Compound	Case	Functional	Remark	Number of contacts per unit area between film Zr and electrode Ru atoms [per nm²]	Minimum Zr(film)–Ru(electrode) interatomic distance d_min [Å]	Mean interfacial bond length between film Zr and electrode Ru [Å]
short-circuited Ru(0001)/Hf0.5Zr0.5O2(111)/Ru(0001) capacitor with a polar Pca2_1 film	6 cation planes thick, ordered alloy, hcp Ru strained to fit the film, abrupt single-domain model, polarization counted from cubic fluorite, with 1/2 O removed and 1/2 F added for each outermost cation at its top interface, polarized toward the top interface, at the interface that the polarization points toward	r2SCAN+rVV10	not checked against measurements	17.7	2.92	3.33